Calculations on an O vacancy with added 2 H near the interface of orthorhombic Hf0.5Zr0.5O2(100) on amorphous Al2O3 (0.0 Å into the amorphous Al2O3 from interface 1) with HSE06 (remark: one site in one model; a lower structure may be missing; the passivant doesn't stay bonded at the defect; a nearby site is lower; a lower state of another sort isn't counted; its depth differs with its charge; not checked against measurements) yield a binding energy (positive if bound) relative to 2 separate atoms of interstitial H 6.5 Å into the orthorhombic Hf0.5Zr0.5O2 (Fermi level at the VBM of orthorhombic Hf0.5Zr0.5O2) of 0.47 eV.